Within r2SCAN, the (0001) surface plane of KLa₄Ti₃NbO₁₅ (P3̄) (another cut of the same face) is found to have a surface energy of 0.88 J/m².
Within PBEsol, the (110) surface plane of Sn₉P₈S (I4/mmm) (another cut of the same face) is found to have a surface energy of 0.52 J/m².
Within r2SCAN, the (111) surface plane of Ho₂Zr₂O₇ pyrochlore (remark: may be polar) is found to have a surface energy of 1.43 J/m².
Within r2SCAN, the (210) surface of Nb6SnSb (Pm-3) is found to have a surface energy of 2.14 J/m².
Within r2SCAN, the (013) surface plane of WNiB₂ (Pmma) (spin polarisation off) is found to have a surface energy of 2.57 J/m².
Within r2SCAN, the (110) surface plane of alpha-PbO2-type MgH₂ is found to have a surface energy of 0.65 J/m².
The (001) surface of Li2Ti3Ag4Cd (P4/mmm) (another cut) was studied in r2SCAN, where its surface energy equals 0.88 J/m².
The (102) surface plane of PrPd₂Si₂ (I4/mmm) was studied in r2SCAN, where its surface energy equals 1.41 J/m².
Within r²SCAN+rVV10, the (301) surface plane of K₂OsO₂Cl₄ (I4/mmm) is found to have a surface energy of 0.24 J/m².
The (0001) surface plane of SrLa₄Ti₄O₁₅ (P3̄c1) was studied in r2SCAN, where its surface energy equals 0.91 J/m².
The (112) surface plane of Hg₂Cd (I4/mmm) was studied in r2SCAN, where its surface energy equals 0.41 J/m².
Within r2SCAN, the (112) surface of NaAlH4 (I41/a) is found to have a surface energy of 0.24 J/m².
The (310) surface plane of perovskite KNiF₃ was studied in r²SCAN+U, where its surface energy equals 0.79 J/m².
Within r2SCAN, the (104) surface plane of CaPd₂Si₂ (I4/mmm) is found to have a surface energy of 1.20 J/m².
The (210) surface plane of MoNiB₂ (Pnma) (spin polarisation off) was studied in r2SCAN, where its surface energy equals 2.52 J/m².
Within PBEsol, the (111) surface plane of Nb₁₂AlGe₂Te (Fm3̄) is found to have a surface energy of 1.87 J/m².